Simulation summary

| crystal | symmetry | case | method | lithium solution energy E$_{sol}$ at saturation [eV] | V(cell with one Li solute) − V(pristine cell) [Å³] |
|---|---|---|---|---|---|
| Zr$_{2}$AlC MAX phase | P6$_{3}$/mmc, #194 | Li at infinite dilution | r2SCAN | 0.81 | 2.6 |